| Crystal | Theory | Remark | Unrelaxed work of separation [J/m²] | Spacing [Å] | Work function of the contact [eV] | Change of vacuum level on adding the sheet [eV] |
|---|---|---|---|---|---|---|
| monolayer MoSi$_{2}$N$_{4}$/TaS$_{2}$ | r2SCAN+rVV10 | - | 0.322 | 3.297 | 6.135 | -0.682 |
| monolayer WSe2 on TiSe2 | r2SCAN+rVV10 | - | 0.285 | 3.457 | 5.517 | -0.245 |
| monolayer Bi2Te3 on Ti(11-20) | r2SCAN+rVV10 | the sheet didn't stay whole | 4.526 | 1.31 | 3.356 | 1.182 |
| monolayer SnSe$_{2}$/Pd (111) | r2SCAN+rVV10 | - | 2.044 | 2.062 | 5.275 | -0.107 |
| monolayer GaS/Ni (100) | r2SCAN+rVV10 | - | 1.255 | 1.978 | 5.028 | -0.633 |
| monolayer WSSe (Se side down) on Ir(111) | r2SCAN+rVV10 | - | 0.887 | 2.603 | 5.644 | -0.500 |
| monolayer SnS$_{2}$/PtTe | r2SCAN+rVV10 | - | 0.271 | 3.399 | 4.789 | 0.409 |
| monolayer WSi2N4 on Mo(111) | r2SCAN+rVV10 | - | 0.470 | 2.824 | 4.098 | -0.995 |
| monolayer PdSe$_{2}$/In (101) | r2SCAN+rVV10 | - | 0.635 | 2.683 | 3.942 | 0.519 |
| monolayer BiOCl/Pd (111) | r2SCAN+rVV10 | - | 0.600 | 2.498 | 5.342 | -0.618 |
| monolayer PtSe2 on Al(110) | r2SCAN+rVV10 | - | 0.871 | 2.367 | 4.103 | 0.726 |
| monolayer h-BN/V (100) | r2SCAN+rVV10 | - | 1.559 | 2.194 | 3.815 | -0.371 |
| monolayer BiOI/Ta (100) | r2SCAN+rVV10 | the sheet didn't stay whole | 1.635 | 2.568 | 3.862 | 0.737 |
| monolayer PdS$_{2}$/Al (110) | r2SCAN+rVV10 | - | 0.972 | 2.176 | 4.077 | 0.381 |
| monolayer HfS2 on Au(111) | r2SCAN+rVV10 | - | 0.538 | 2.809 | 5.305 | -0.174 |
| monolayer WSi$_{2}$N$_{4}$/PtTe | r2SCAN+rVV10 | - | 0.302 | 3.515 | 4.761 | -0.183 |